LaNi2Cu [R-3m, No. 166]; DFT (r2SCAN); interband contribution to ε_2 at 3 eV 12; interband contribution to ε_2 at 5 eV 5.7
La4RhAgAu2 [R-3m, No. 166]; DFT (r2SCAN); average volume per atom 26.0 Å3/atom
Ba2Pd2Sn [Immm, No. 71]; DFT (r2SCAN); 400–700 nm absorption cross section per volume of a sphere in water in the small-particle limit 24 μm²/μm³; 700–1350 nm absorption cross section per volume of a sphere in water in the small-particle limit 7.3 μm²/μm³
TiRuIr2 [P4/mmm, No. 123]; DFT (r2SCAN); interband contribution to ε_2 at 0.5 eV 63; interband contribution to ε_2 at 0.75 eV 52; interband contribution to ε_2 at 1 eV 38; interband contribution to ε_2 at 1.25 eV 41; interband contribution to ε_2 at 1.5 eV 24; interband contribution to ε_2 at 2 eV 32
RaInIO6 [P312, No. 149]; r²SCAN shifted to the HSE06 gap; ordinary index n_o at 589 nm (E ⊥ c) 1.82; index of refraction along c at a wavelength of 589 nm 1.80
SrRuIrGe2 [I-4m2, No. 119]; DFT (r2SCAN); elastic stiffness constant C11 213 GPa; elastic stiffness constant C12 74.7 GPa; elastic stiffness constant C13 56.3 GPa; elastic stiffness constant C33 121 GPa; elastic stiffness constant C44 64.0 GPa; elastic stiffness constant C66 90.8 GPa
PbCdF6 [R-3, No. 148]; DFT (r2SCAN); electron effective mass for density of states calculations 0.63 mₑ; effective density of states in the conduction band at 300 K 1.3e+19 cm⁻³; hole effective mass 2.3 mₑ; hole density-of-states effective mass 11 mₑ; valence band effective density of states N_v at 300 K 9e+20 cm⁻³; splitting of the top two valence bands 0.00 eV
C29H20CoN2O3P [C2]; r²SCAN+rVV10; hole effective mass along b 18 mₑ
Pd3SnO6 [Cmmm, No. 65]; hybrid DFT (HSE06); maximum absolute local magnetic moment on Pd (atomic-sphere integration) 0.70 Bohr magnetons
V2Ni2Pd [P4/mbm, No. 127]; DFT (r2SCAN); net spin moment 0.00 μB per atom
Tl2SrSnCl6 [R3, No. 146], 119Sn nuclear gamma resonance (NGR) spectrum; r²SCAN+rVV10; tin isomer shift referenced to SnO2 or CaSnO3 4.27 mm/s; quadrupolar splitting for Sn 0.03 mm/s; principal component of the electric field gradient at the tin site -0.33 ×10²¹ V/m²; asymmetry parameter η of the Sn EFG tensor 0.00
Cu2Se [P4212, No. 90]; DFT (r2SCAN); lightness (L*) 62; CIELAB a* 1; colour coordinate b* -3; C* (CIELAB color) 3
Sr2GaRuO6 [C2/m, No. 12]; DFT (r2SCAN); electron effective mass for density of states calculations 2.5 mₑ; effective density of states in the conduction band at 300 K 1e+20 cm⁻³; energy of the next same-spin conduction band above the lowest conduction band 0.33 eV; hole effective mass 2.5 mₑ; hole density-of-states effective mass 3.0 mₑ; valence band effective density of states N_v at 300 K 1.3e+20 cm⁻³
Sc3PbC [Pm-3m, No. 221]; DFT (r2SCAN); lightness (L*) 73; CIELAB a* 1; colour coordinate b* 5; C* (CIELAB color) 5
KVTeO5 [P21/c, No. 14]; DFT (r2SCAN); elastic stiffness constant C11 65.6 GPa; elastic stiffness constant C12 23.6 GPa; elastic stiffness constant C13 35.1 GPa; elastic stiffness constant C22 44.6 GPa; elastic stiffness constant C23 10.7 GPa; elastic stiffness constant C33 89.2 GPa
ZrW2O8 [Pmn21, No. 31]; DFT (r2SCAN); principal component of the electric field gradient at the zirconium site 1.22 ×10²¹ V/m²; asymmetry parameter η of the Zr EFG tensor 0.11; Zr NQCC (absolute value) 5.21 MHz; highest nuclear quadrupole resonance frequency of zirconium 1.56 MHz